Computed values

Crystal	Space group	System	Theory	Remark	Result	lab value
In$_{2}$Ga$_{2}$STe$_{3}$	P3m1	$\mathrm{Mg_{In}}$ center (next to 1 In and 3 S), x_Mg = 25%	r2SCAN+D3(BJ)	-	calculated largest gap near E$_{F}$ 0.399 eV; calculated HOMO-LUMO gap 0.000 eV	-
Cd$_{3}$ZnSeTe$_{3}$	R3m	$\mathrm{Cu_{Cd}}$ center (site 3 of 3), 1 out of 12	DFT-PBEsol	doubtful: the moment doesn't fit the electron count, so bands are partly filled on this k-mesh	calculated largest gap near E$_{F}$ 0.293 eV; calculated HOMO-LUMO gap 0.000 eV	-
Ge$_{2}$Si$_{5}$	Imm2	-	SCAN	-	calculated largest gap near E$_{F}$ 0.634 eV; calculated HOMO-LUMO gap 0.634 eV	-
GeSi2N4	P21/m	-	RPBE	-	calculated largest gap near E$_{F}$ 3.804 eV; calculated HOMO-LUMO gap 3.804 eV	-
GeSi$_{5}$C$_{6}$	P3m1	$\mathrm{C_{Ge}}^{0}$ center, supercell of 48 atoms	HSE06@PBE	-	calculated largest gap near E$_{F}$ 2.301 eV; calculated HOMO-LUMO gap 2.301 eV	-
ferroelectric orthorhombic HfO$_{2}$	-	$\mathrm{Zr_{Hf}}$ center, x_Zr = 25%	TPSS	-	calculated largest gap near E$_{F}$ 4.256 eV; calculated HOMO-LUMO gap 4.256 eV	undoped HfO2 (phase not stated): band gap 5.6 eV
In2GaAlO6	P-6m2	-	DFT-PBEsol	-	calculated largest gap near E$_{F}$ 1.820 eV; calculated HOMO-LUMO gap 1.820 eV	-
MoSe2	-	neutral Se-on-Mo antisite in a sheet, 36-atom cell	DFT-HSE06	doubtful	calculated largest gap near E$_{F}$ 0.695 eV	-
A-La$_{2}$O$_{3}$	-	$\mathrm{V_{O}}^{0}$ center (6-fold site), supercell of 30 atoms	r2SCAN0	-	calculated largest gap near E$_{F}$ 3.985 eV; calculated HOMO-LUMO gap 1.995 eV	undoped La2O3 (P-3m1): band gap 5.4 eV
CsAgO (cesium silver oxide)	I4/mmm	-	PBE+D3(BJ)	-	calculated largest gap near E$_{F}$ 1.516 eV; calculated HOMO-LUMO gap 1.516 eV	-
HfSiO4	P21	Fe substituting for Si (site 1 of 2), 1 in 4	DFT-HSE06	doubtful	calculated largest gap near E$_{F}$ 2.764 eV	undoped HfSiO4 (amorphous): band gap 6.0 eV
Zn$_{2}$SnGeO$_{6}$	R3	-	PBE+D3	-	calculated largest gap near E$_{F}$ 2.110 eV; calculated HOMO-LUMO gap 2.110 eV	-
Cd$_{2}$HgS$_{2}$Se	P3m1	$\mathrm{Mn_{Cd}}$ center (next to 3 S and 1 Se), 1 out of 8	DFT-r2SCAN	-	calculated largest gap near E$_{F}$ 0.399 eV; calculated HOMO-LUMO gap 0.399 eV	-
CdZnS2	P3m1	-	DFT-HSE06	-	calculated largest gap near E$_{F}$ 2.487 eV; calculated HOMO-LUMO gap 2.487 eV	-
K2TaNbO6	Pmm2	Hf substituting for Ta, 1 in 4	DFT-PBE	doubtful: the moment doesn't fit the electron count, so bands are partly filled on this k-mesh	calculated largest gap near E$_{F}$ 2.004 eV; calculated HOMO-LUMO gap 0.000 eV	undoped KTa0.5Nb0.5O3 (alloy): band gap 3.6 eV
alpha-Li$_{3}$Sb	-	-	HSE06@PBE	-	calculated largest gap near E$_{F}$ 0.931 eV; calculated HOMO-LUMO gap 0.931 eV	band gap 1.0 eV (hexagonal, n-type photocathode)